We ran r²SCAN, with the LDA for the positron on TbPt2In [P63/mmc] and found that its lifetime of delocalized positrons in the perfect lattice is 171 ps.
We ran r²SCAN, with the LDA for the positron on Heusler Co2FeGa (vacancy: Co) and found that its lifetime of delocalized positrons in the perfect lattice is 98 ps.
When CdSiP2 chalcopyrite is calculated with r²SCAN, with the LDA for the positron, the lifetime of delocalized positrons in the perfect lattice is 223 ps.
When Cu2Sb-type MnAlGe is calculated with r²SCAN, with the LDA for the positron, the lifetime of delocalized positrons in the perfect lattice is 162 ps.
When CdGeN2 [Pna21] is calculated with r²SCAN, with the LDA for the positron, the lifetime of delocalized positrons in the perfect lattice is 161 ps.
We ran r²SCAN, with the LDA for the positron on G-phase Ti6Ni7Al16 and found that its lifetime of delocalized positrons in the perfect lattice is 141 ps.
We ran r²SCAN, with the LDA for the positron on orthorhombic Cd1 Pt6 Sc5 [Immm, No. 71] (vacancy: Pt1) and found that its lifetime of delocalized positrons in the perfect lattice is 131 ps.
We ran r²SCAN, with the LDA for the positron on orthorhombic La3 Sn4 [Cmcm, No. 63] and found that its lifetime of delocalized positrons in the perfect lattice is 211.9 ps.
When B20 NiSi [P213, No. 198] is calculated with r²SCAN, with the LDA for the positron, the lifetime of delocalized positrons in the perfect lattice is 101 ps.
We ran r²SCAN, with the LDA for the positron on tetragonal Ta [P42/mnm, No. 136] and found that its lifetime of delocalized positrons in the perfect lattice is 118 ps.